## H/Si(110) (H-capped everywhere but the reacting site), band of the Si-H stretch of SiH2 bonded to two Si (2 modes per cell) at the reacting site before the step Si2H5* → SiH* + SiH4(g) (at two bonded surface atoms (Si-Si2H5 and Si-H)), 1.3 nm² cell
rev-vdW-DF2 results
intensity-weighted mean harmonic frequency: 2120 cm-1